Computed values

With r²SCAN, we obtain for tetragonal Ga2AuNiSr (P4/nmm) a magnitude of CQ(Ni) of 4.98 MHz and a highest ν_NQR(Ni) of 2.49 MHz.
Calculations on rhombohedral LaAsO3 (R3m) with r²SCAN yield a magnitude of CQ(As) of 207 MHz, a highest ν_NQR(As) of 103 MHz, a principal component of the electric field gradient at the oxygen site of 9.00 ×10²¹ V/m², a ηQ(O) of 0.15, a magnitude of CQ(O) of 5.57 MHz and a highest ν_NQR(O) of 1.66 MHz.
With r²SCAN, we obtain for monoclinic GaCa2SbO6 (P2_1/c) a magnitude of CQ(Ga) of 2.59 MHz, a highest ν_NQR(Ga) of 1.32 MHz, a principal component of the electric field gradient at the antimony site of -1.24 ×10²¹ V/m², a ηQ(Sb) of 0.86, a magnitude of CQ(Sb) of 16.2 MHz and a highest ν_NQR(Sb) of 4.39 MHz.
Calculations on C14H19NO4S (P21) with r²SCAN+rVV10 yield a magnitude of CQ(S) of 46.9 MHz and a highest ν_NQR(S) of 24.7 MHz.